{"formula": "reaction TiCpCl3* + SiI3* → TiCpCl2* + SiClI3* on Si/Ti-terminated Ti5Si3(0001)", "xc": "optB88-vdW//rev-vdW-DF2", "remark": "the same calculation in rev-vdW-DF2 missed its lab check; the program warned about an electronic state; the path may rise further; a much lower path may exist; only an estimate, as no saddle converged; further bonds break past the saddle", "activation energy Ea (reference: reactants adsorbed separately) [eV]": 1.75}
{"formula": "a-Al2O3 (7.2 OH/nm²)", "case": "adsorbed product of the step O-H* + TiCl4 → O-TiCl3* + HCl, adsorbate coverage of 0.90 per nm²", "xc": "r2SCAN on r2SCAN+rVV10 geometries", "remark": "one small patch, and a learned potential made the glass; the surface is metastable, as it has a lower form; the product may have lower forms", "E_vac(with adsorbate) − E_vac(without adsorbate) [eV]": 0.61}
{"formula": "bare Ru(0001)", "case": "band of the rock of CH2 bonded to C and two Ru (mixed with the wag of CH2 bonded to C and two Ru; twist of CH2 bonded to C and two Ru; the highest in wavenumber of 3 such; one mode per cell) at the reacting site after the step Et* → CH2=CH2* + H* (earlier: Et is adsorbed alone), 1.0 nm² cell", "xc": "r2SCAN+rVV10", "remark": "not checked against measurements; the product may have lower forms", "absolute IR intensity A per cell (E-field perpendicular to the surface) [km/mol]": 0.0}
{"formula": "In-Ga-Zn oxide (amorphous, 1:4:1 metal atomic ratio)", "case": "O atom (bonded to 2 Ga and 2 Zn; 2.93 Å from the defect) at interstitial H (charge +1; as a hydroxyl; nearest metals Zn at 2.5 Å, Ga at 2.5 Å, Ga at 2.6 Å, Zn at 2.6 Å and Ga at 2.7 Å)", "xc": "HSE06 on r2SCAN geometries", "remark": "such values missed their lab check; a learned potential made the glass", "¹⁷O C_Q [MHz]": 3.40}
{"formula": "clean AlN(10-10)", "case": "F atom (in F4Mo; bonded to Mo) of reacted MoF6 (split into F4Mo (on Al and N) and 2 × F (on Al)), adsorbate coverage of 1.08 per nm²", "xc": "r2SCAN ΔSCF on r2SCAN+rVV10 geometries", "remark": "not checked against measurements; other products may be lower; less sure, as electrons probably drifted into a level that the hole pulls down", "F 1s core-electron binding energy shift (ΔCEBE) relative to F bound to Mo in an isolated MoF6 molecule [eV]": -3.46, "final-state effect on the F 1s core-electron binding energy shift from F bonded to Mo in gaseous MoF6 [eV]": -2.12}
{"formula": "amorphous In-Ga-Zn oxide (In:Ga:Zn = 3:2:1)", "case": "In atom (with a share of the trapped electrons; neighbours O at 2.13, 2.14, 2.35, 2.37 and 2.48 Å; nearest metal In at 2.98 Å; 5.54 Å from the defect) at interstitial H (charge -1; as a hydroxyl; nearest metals Ga at 2.5 Å, Ga at 2.6 Å, Ga at 2.6 Å, In at 2.8 Å and In at 2.8 Å)", "xc": "r2SCAN meta-GGA", "remark": "a learned potential made the glass; it may ionize in a larger cell; metals trap two of the electrons, and in HSE06 such forms are almost never as stable as charge +1; includes a lasting rearrangement of the glass", "gain ΔNs in sphere-integrated s-state occupation, referenced to the same atom in the defect-free system": 0.08}
{"formula": "Ta2AlC", "sg": "P63/mmc", "case": "vacancy-mediated La diffusion, occupying the Al lattice site, associated with a missing Al atom", "xc": "RPBE on r2SCAN geometries", "remark": "the same calculation in r2SCAN missed its lab check; an upper bound; diffusion in real samples may be far faster", "Q with thermal equilibrium vacancies (relative to bulk Al) [eV]": 2.93}
{"formula": "zinc blende GaP", "case": "Cl on the P site, neutral, Cl relaxed off-center, defect concentration 1 × 10²⁰ cm⁻³", "xc": "r2SCAN + T-matrix and Boltzmann transport", "remark": "this method missed its lab check; rough, as an atom is too loosely held to be harmonic", "average inverse relaxation time for phonon-defect scattering at 0.5 THz [ns⁻¹]": 0.18, "average inverse relaxation time for phonon-defect scattering at 1 THz [ns⁻¹]": 4.9, "average inverse relaxation time for phonon-defect scattering at 1.5 THz [ns⁻¹]": 120, "average inverse relaxation time for phonon-defect scattering at 2 THz [ns⁻¹]": 160, "average inverse relaxation time for phonon-defect scattering at 3 THz [ns⁻¹]": 76}
{"formula": "transition state in the aqueous cleavage of the Si-N bond of Si(CH3)3-NHSiH3 (a cluster model of SiCN) by HO2⁻ (keeping its O-O bond)", "case": "3 further explicit waters, etchant at 1 mol/L, direct path with no adduct; at this point: Si-O forms, Si-N breaks and H transfer", "xc": "B3LYP-D4/C-PCM", "Si-N bond distance (bond to the leaving group) [angstrom]": 2.045, "magnitude of the imaginary wavenumber [cm⁻¹]": 1075, "length of the partially formed Si-O bond [angstrom]": 1.922, "angle of the bond being formed to the leaving-group bond [deg]": 171}
{"formula": "short-circuited Pt/o-Hf0.5Zr0.5O2/Pt heterostructure (polar Pca2_1 phase, all layers (111)-oriented)", "case": "6 cation planes thick, ordered alloy, fcc Pt strained to fit the film, abrupt single-domain model, polarization counted from cubic fluorite, with 1/2 O removed and 1/2 N added for each outermost cation at its top interface, polarized away from the top interface", "xc": "r2SCAN+rVV10", "remark": "not checked against measurements", "P⊥(mid-film)/P⊥(bulk) [%]": 106}
{"formula": "α-quartz SiO2", "sg": "P3221", "case": "C on O's site next to interstitial Li, net spin 2 μB at charge +1 and 1 μB at charge 0, in a metastable form at charge 0", "xc": "r2SCAN meta-GGA", "remark": "the pair isn't bound at some charges; such values missed their lab check", "E_rel (q = +1, from the q = 0 geometry) [eV]": 1.26, "Huang–Rhys factor S for relaxation in charge state +1 from the geometry of charge state 0": 22, "effective mode energy in charge state +1, one-dimensional +1/0 configuration coordinate [meV]": 48, "E_rel (q = 0, from the q = +1 geometry) [eV]": 1.32, "Huang–Rhys factor S for relaxation in charge state 0 from the geometry of charge state +1": 22, "effective mode energy in charge state 0, one-dimensional +1/0 configuration coordinate [meV]": 51}
{"formula": "Al", "sg": "Fm-3m", "case": "randomly placed Re atoms on Al sites, 12.0 per 100 lattice sites", "xc": "DFT (PBEsol)", "density ρ [g/cm3]": 4.98, "(V − V_perfect)/V_perfect at equal number of lattice sites (uncertainty ≥ 0.5 pp) [%]": -5.0}
{"formula": "vacancy-compensated La-doped Pca2₁ ZrO2, La on 6.25% of cation sites and vacancies on 1.56% of O sites", "case": "(001) film, +1% biaxial strain, one Zr30La2O63 SQS", "xc": "r2SCAN+rVV10", "average Bader charge of Zr [e]": 2.69}
{"formula": "aqueous cleavage of the Si-Sb bond of Si(OH)3-SbH2 (a cluster model of antimony-doped silicon) by HF", "case": "1 M etchant, 3 more waters treated explicitly, associative channel, distinct from the lowest-lying path found", "xc": "ωB97M-V/SMD//B3LYP-D4", "remark": "this method missed its lab check", "Gibbs energy of activation at 25 °C taken as the largest increase from the reactants or any preceding minimum [kJ mol⁻¹]": 54.2}
{"formula": "O vacancy with added NH near the interface of amorphous SiO2 on amorphous InGaZnO4", "case": "z = 0.7 Å into amorphous InGaZnO4, with z = 0 at interface 2", "xc": "HSE06 hybrid DFT", "remark": "one site in one model", "total spin magnetisation in charge state 0 [μ_B]": 0.00}
{"formula": "amorphous In-Zn mixed oxide with a molar In-to-Zn ratio of 1:1", "case": "In atom (bonded to 5 O at 2.03 to 2.18 Å), no defects, quench #5", "xc": "r2SCAN meta-GGA", "remark": "such values missed their lab check, which had only other elements; a learned potential made the glass", "C_Q (e²qQ/h) of ¹¹⁵In [MHz]": -156, "EFG asymmetry parameter η": 0.50}
{"formula": "adsorbate-free Cu(100)", "case": "Si atom (in SiH2; bonded to 2 H, and to 4 Cu of the surface) of reacted SiH2I2 (split into SiH2 (on Cu) and 2 × I (on Cu)), adsorbate coverage of 0.99 per nm²", "xc": "RPBE ΔSCF on r2SCAN+rVV10 geometries", "remark": "not checked against measurements; other products may be lower", "vacuum-referenced Si 2p3/2 binding-energy shift (work function of the adsorbate-free surface added) vs. gas-phase SiH2I2 (Si bonded to 2 H and 2 I) [eV]": -4.32}
{"formula": "ordered Hf0.5Zr0.5O2", "sg": "Pc", "case": "Au on the Hf site, net magnetization 0 μB (q = +1), 1 μB (q = 0)", "xc": "HSE06 hybrid DFT", "remark": "such barriers missed their lab check, and real ones can be far lower", "Marcus barrier height for electron trapping at the defect with charge +1 [eV]": 1.23}
{"formula": "CC(O)CC(CF2)O* → CCCC(CF2)O* + O* step on the (001) face of Al/Cu-terminated η2-CuAl, indexed with b < c < a", "xc": "optB88-vdW//rev-vdW-DF2", "remark": "the same calculation in rev-vdW-DF2 missed its lab check; the surface itself rearranges", "activation energy from the adsorbed reactant [eV]": 0.97}
{"formula": "zircon (ZrSiO4)", "case": "Y on the Zr site adjacent to a missing O atom, charge 0, spin 1/2, about Cs symmetry, nucleus: Zr with 8 O at 2.11 to 2.28 Å, 3.66 Å from the atom with the most spin", "xc": "PBEsol on HSE06 geometries", "remark": "this charge is never the stable one; the isotropic part lacks core polarization", "⁹¹Zr anisotropic hyperfine coupling constant b (A∥ = a + 2b) [MHz]": -2.60}
{"formula": "RuO2", "sg": "P42/mnm", "case": "B bound to the O vacancy", "xc": "r2SCAN+rVV10 on rescaled r2SCAN geometries", "remark": "not checked against measurements; run without spin, though r2SCAN would give the crystal moments", "log₁₀(N_vac/N_host) for a trapped B fraction of 0.5 at T = 100 °C": -2.7, "log₁₀(N_vac/N_host) for a trapped B fraction of 0.5 at T = 400 °C": -1.9, "log₁₀(N_vac/N_host) for a trapped B fraction of 0.5 at T = 800 °C": -1.5}
{"formula": "amorphous Ga-Zn oxide (Ga:Zn = 2:1)", "case": "Ga atom (bonded to 4 O; 2.50 Å from the defect) at an O vacancy holding one H (charge -1; as H on metal; the missing O was bonded to 2 Ga and 1 Zn; nearest metals Ga at 1.7 Å, Zn at 2.0 Å, Ga at 2.5 Å, Zn at 3.0 Å and Ga at 3.1 Å)", "xc": "LAK on r2SCAN geometries", "remark": "such values missed their lab check; a learned potential made the glass; metals trap two of the electrons", "C_Q(⁷¹Ga) [MHz]": 31.2}
{"formula": "monoclinic HfO2", "sg": "P21/c", "case": "Si on the Hf site adjacent to Ti on the Hf site, defect charge -1, C1 point symmetry", "xc": "r2SCAN meta-GGA", "mean separation of the defect's silicon atom from 3 neighbouring oxygen atoms [angstrom]": 1.651, "total spin moment m_spin [μ_B]": 1}
{"formula": "diamond cubic Si", "sg": "Fd-3m", "case": "Au at a substitutional site adjacent to interstitial Fe, charge +1, spin 1, about Cs symmetry, nucleus: Si with 4 Si at 2.34 to 2.40 Å and 1 Fe at 2.57 Å, 2.57 Å from the atom with the most spin", "xc": "DD-PBE0 on HSE06 geometries", "remark": "may be spin-contaminated; the isotropic part lacks core polarization", "Fermi-contact hyperfine coupling a for silicon-29 [MHz]": -10.5, "²⁹Si dipolar hyperfine coupling T (A∥ = a_iso + 2T) [MHz]": 2.05}
{"formula": "zinc blende InSb", "sg": "F-43m", "case": "Li on the In site", "xc": "r2SCAN+rVV10", "net atomic charge of Li from Bader analysis, defect charge state -2 [e]": 0.84}
{"formula": "cubic Y2O3", "sg": "Ia-3", "case": "interstitial O next to interstitial O, charge -2, C1 symmetry, local vibrational mode: the 2nd highest of 4", "xc": "r2SCAN meta-GGA", "remark": "its lab check passed, but had no case like this; may lie within the host's longitudinal optical band", "harmonic wavenumber shift Δν̃ of the doubly ¹⁸O-labeled defect relative to the ¹⁶O/¹⁶O defect [cm⁻¹]": -5.3, "change in harmonic vibrational wavenumber when one ¹⁶O located 2.59 Å from the defect's oxygen is replaced by ¹⁸O [cm⁻¹]": -8.9}
{"formula": "pristine Pt(111) surface", "case": "reaction SiCl4 → SiCl3* + Cl* (dissociative adsorption), slab model with a 1.07 nm² lateral cell", "xc": "r2SCAN+rVV10", "remark": "its electronic state is in doubt", "zero-point energy correction to the activation energy from the adsorbed state [eV]": 0.00, "ΔZPE of the transition state relative to the separated reactants [eV]": -0.02, "zero-point energy correction to the adsorption energy before reaction [eV]": -0.01, "ΔZPE of reaction (separated reactants → product) [eV]": 0.00}
{"formula": "bare rutile SnO2(110)", "case": "etch step *OH + *OH → *O + H2O(g) (H2O forming from OH and a neighbouring OH; once the site has reacted with 2 HBr), 1.29 nm² cell", "xc": "r2SCAN+rVV10", "remark": "sensitive to the slab's thickness; charges from the smooth valence density", "transition-state Bader charge q of the reacting hydrogen atom [e]": 0.63}
{"formula": "Ti2N", "sg": "P42/mnm", "case": "Br migration by the interstitial mechanism, in the fastest direction, along [001], under 1 bar of Br2, as if the solution stayed dilute and no compound formed", "xc": "RPBE + harmonic transition-state theory on rescaled r2SCAN geometries and vibrations", "remark": "not checked against measurements; the small cell strains the saddle, raising its energy; one saddle of the network is mostly a move of host atoms, with an assumed prefactor; rough, as the barrier is comparable to kT", "log10 permeability in atoms/(m·s) at 100 °C": -42.7, "log10 permeability in atoms/(m·s) at 400 °C": -16.2, "log10 permeability in atoms/(m·s) at 800 °C": -3.9}
{"formula": "amorphous In-Ga mixed oxide with a molar In-to-Ga ratio of 1:2", "case": "In atom (with a share of the trapped electrons; neighbours O at 2.17, 2.29, 2.31 and 2.34 Å; nearest metal Ga at 2.60 Å; 3.25 Å from the defect) at interstitial H (charge -1; as a hydroxyl; nearest metals Ga at 2.4 Å, Ga at 2.5 Å, Ga at 2.6 Å, Ga at 2.6 Å and In at 2.8 Å)", "xc": "r2SCAN ΔSCF", "remark": "not checked against measurements; a learned potential made the glass; metals trap two of the electrons, and in HSE06 such forms are almost never as stable as charge +1; includes a lasting rearrangement of the glass; without the cell's charged background, about 0.2 eV higher per unit of positive charge", "EB(In 3d) − ⟨EB(In 3d, defect-free film)⟩ [eV]": -0.25}
{"formula": "product complex for the gas-phase ligand-exchange reaction WHF5 + AlH3 → WH2F4 + AlH2F", "case": "spin multiplicity 1", "xc": "ωB97X-D3(BJ)", "distance between the W and F atoms whose bond is broken in the reaction [angstrom]": 2.13, "W-F MBO (bond broken on reaction)": 0.33, "distance between the Al and H atoms whose bond is broken in the reaction [angstrom]": 4.00, "Al-H MBO (bond broken on reaction)": 0.00, "W–H distance (bond formed in the reaction) [angstrom]": 1.67, "MBO of the W–H bond that forms in the reaction": 0.90}
{"formula": "cubic BAs", "sg": "F-43m", "case": "C on As's site next to C on As's site, charge 0, Cs symmetry, local vibrational mode: the highest of 12 found about its light atoms, mainly a stretch of B-C", "xc": "PBEsol at r2SCAN's lattice", "remark": "the structure may be metastable in r2SCAN; further local modes may be missing", "harmonic vibrational frequency (64-site supercell, single k-point) [cm⁻¹]": 915}